{"formula": "silicon", "case": "C interstitial defect next to substitutional Ga (C_i–Ga_Si), charge 0, spin 1/2, about C2v symmetry, nucleus: Si with 1 Ga at 2.32 Å and 3 Si at 2.33 to 2.34 Å, 3.51 Å from the atom with the most spin, mean of 2 alike", "xc": "PBEsol on HSE06 geometries", "remark": "the isotropic part lacks core polarization", "isotropic part of the ²⁹Si hyperfine tensor [MHz]": -40.3, "²⁹Si anisotropic hyperfine parameter b (with A∥ = a + 2b) [MHz]": -3.91}